First-principles data

crystal	system	functional	remark	substitution energy (S taken from gaseous H2S minus H2, Ti returned to solid Ti) [eV]	segregation energy (from the like site 4.6 Å deep, negative if this site is favored) [eV]
Si/Ti-terminated C54-TiSi2(131) surface with one top-plane Ti atom replaced by S	shortest axis a, longest axis c, sulfur relaxes out of the lattice site	r2SCAN+rVV10 on rescaled rev-vdW-DF2 geometries	the same calculation in rev-vdW-DF2 missed its lab check on pure metals; metastable, as the impurity lies lower away from the site	0.64	-3.17